Ti8CN4 (R-3m, No. 166), neutral argon at an interstitial site, 26-atom cell, from the pure elements | r²SCAN+D3(BJ) | formation energy 7.68 eV